First-principles data

the reaction CH3C(CH)CH* → CH3C(C)CH* + H* on Al/Cu-terminated θ-CuAl2(101) by rev-vdW-DF2 (remark: this method missed its lab check; the surface itself rearranges) -> E_a from the adsorbed reactant 1.23 eV
SiO2 on the polar faces of 4H-SiC (model 4), C atom (bonded to 1 H at 1.09 Å and 3 C at 1.63 to 1.65 Å; bonded to the added H; 0.9 Å into the 4H-SiC from the interface at the Si face (0001) of 4H-SiC) at a regular C-C bond with added 2 H (charge +2; 0.1 Å into the 4H-SiC from the interface at the Si face (0001) of 4H-SiC) in a stack by PBEsol ΔSCF on HSE06 geometries (remark: atoms' shifts narrowly missed their lab check; one small model of the interface; a bond of the stack has broken; the named bond stays whole, and another breaks) -> change in the same atom's C 1s binding energy on introducing the defect 0.87 eV, C 1s binding-energy shift excluding final-state screening, vs. the same atom with no defect 0.89 eV, contribution of final-state screening to the carbon 1s XPS shift compared with the same atom without the defect -0.02 eV
Si on Hf's site near the interface of HfO2/SiO2 on Si(001), 1.9 Å into the amorphous HfO2 from interface 3, the second interface of SiO2 with HfO2, at a site bonded to 6 O by HSE06 (remark: one site in one model; shallow levels aren't counted) -> thermodynamically stable charge state across the entire band gap of Si 0.00 e
baddeleyite-type HfO₂, W–La defect pair (W_Hf–La_Hf), charge 0, spin 1/2, about C1 symmetry, nucleus: La with 7 O at 2.25 to 2.44 Å, part of the defect, 3.36 Å from the atom with the most spin by HSE06 -> Voronoi atomic spin population ρ 0.001 electrons
Cu [Fm-3m], atomic silicon adsorbed on the (111) surface, unreconstructed, with the A step (close-packed, with a square microfacet), on the vicinal (557) surface with terraces 12.4 Å wide, one Si per 7.6 Å of step by PBEsol (remark: the same calculation in r2SCAN+rVV10 missed its lab check) -> step binding energy (most stable step site vs. most stable terrace site, positive if the step is favored) 1.05 eV, step energy change Δβ per unit length (Si moved from terrace to step) -138 meV/Å, log10 of the step-to-terrace site occupancy ratio (most stable site of each, dilute Boltzmann estimate at 25 °C) 17.7, log10 of the step-to-terrace site occupancy ratio (most stable site of each, dilute Boltzmann estimate at 200 °C) 11.2, log10 of the step-to-terrace site occupancy ratio (most stable site of each, dilute Boltzmann estimate at 400 °C) 7.8
uncovered (0001) face of ruthenium, Hf atom (bonded to 4 O, and to Ru of the surface) of intact adsorbed Hf(OiPr)4, coverage 0.63 per nm² by RPBE ΔSCF on r2SCAN+rVV10 geometries (remark: its lab check passed, but had no case like this; its calibration, in a metal, may not carry over; less sure for a transition metal in a compound) -> binding energy of the Hf 4f7/2 photoemission line (zero at the Fermi level, calibrated using one measured line) 15.02 eV
CoSi₂ [Fm-3m], substitutional Bi on the Co site, rich limits set by the pure elements or spontaneous vacancies, ignoring other compounds by r2SCAN (remark: not checked against measurements) -> dissolution energy of Bi from bulk Bi (Co-rich) 5.23 eV, dissolution energy of Bi from bulk Bi (Si-rich) 4.00 eV
gallium zinc oxide (amorphous, 2 Ga per 1 Zn), O atom (bonded to 1 Ga and 3 Zn at 1.93 to 2.09 Å), defect-free, quenched sample 8 by HSE06 on r2SCAN geometries (remark: such values missed their lab check; a learned potential made the glass) -> ¹⁷O QCC (C_Q) -1.48 MHz